Computed values

At the r2SCAN meta-GGA level, α-Bi2O3 [P21/c] shows a shortest Bi–neighbor distance in the first coordination shell of 2.125 Å and a first-shell Bi bond distance (max.) of 2.815 Å.
According to r2SCAN meta-GGA, Bi2Se3 [P2_1/m, No. 11] has a shortest Bi–neighbor distance in the first coordination shell of 2.840 Å and a first-shell Bi bond distance (max.) of 3.098 Å.
According to r2SCAN meta-GGA, BiAl2SbTe4 [P2/m, No. 10] has a shortest Bi–neighbor distance in the first coordination shell of 3.183 Å and a first-shell Bi bond distance (max.) of 3.262 Å.
According to r2SCAN meta-GGA, NbBiO4 [Cmc2_1, No. 36] (ε_biax = +2% in the (001) plane, all other strains zero) (remark: doubtful: two programs disagree under PBEsol) has a shortest Bi–neighbor distance in the first coordination shell of 2.228 Å.
At the r2SCAN meta-GGA level, BiKO2 [C2/c, No. 15] shows a shortest Bi–neighbor distance in the first coordination shell of 2.086 Å and a first-shell Bi bond distance (max.) of 2.340 Å.
At the rVV10 level, BiSb3S6 [Cm, No. 8] shows a shortest Bi–neighbor distance in the first coordination shell of 2.814 Å and a first-shell Bi bond distance (max.) of 2.935 Å.
At the r2SCAN meta-GGA level, BiO2 [C2/c, No. 15] shows a shortest Bi–neighbor distance in the first coordination shell of 2.090 Å and a first-shell Bi bond distance (max.) of 2.312 Å.
According to r2SCAN meta-GGA, Cd2Sn2As2BiSb [C2] has a shortest Bi–neighbor distance in the first coordination shell of 2.883 Å and a first-shell Bi bond distance (max.) of 2.892 Å.